1. AsCdPSn [I2<sub>1</sub>2<sub>1</sub>2<sub>1</sub>, orthorhombic], gap: HSE06, wavelength: 589, thickness: 500: r2SCAN with spin-orbit coupling, by independent particles and with the shift to HSE06's gap spread of the onset of absorption between polarisations with spin-orbit coupling 0.03 eV, limiting solar efficiency of a film 500 nm thick with spin-orbit coupling 22.1 %, electronic permittivity by independent particles with spin-orbit coupling 11.50
2. In<sub>2</sub>SeTe [R3m, rhombohedral], gap: G0W0, wavelength: 589, thickness: 500: r2SCAN with spin-orbit coupling, by independent particles and with the shift to G0W0's gap spread of the onset of absorption between polarisations with spin-orbit coupling 0.64 eV, absorption coefficient at 589 nm with spin-orbit coupling 3.51 per μm, limiting solar efficiency of a film 500 nm thick with spin-orbit coupling 27.1 %, electronic permittivity by independent particles with spin-orbit coupling 8.16
3. Se<sub>2</sub>Te [C2, monoclinic], gap: HSE06, wavelength: 589, thickness: 500: r2SCAN with spin-orbit coupling, by independent particles and with the shift to HSE06's gap spread of the onset of absorption between polarisations with spin-orbit coupling 0.30 eV, absorption coefficient at 589 nm with spin-orbit coupling 79.79 per μm, limiting solar efficiency of a film 500 nm thick with spin-orbit coupling 21.0 %, electronic permittivity by independent particles with spin-orbit coupling 24.93
4. ZnBeTe2 [P-4m2], gap: HSE06, wavelength: 589, thickness: 500: r2SCAN with spin-orbit coupling, by independent particles and with the shift to HSE06's gap spread of the onset of absorption between polarisations with spin-orbit coupling 0.36 eV, absorption coefficient at 589 nm with spin-orbit coupling 0 per μm, limiting solar efficiency of a film 500 nm thick with spin-orbit coupling 5.7 %, electronic permittivity by independent particles with spin-orbit coupling 7.21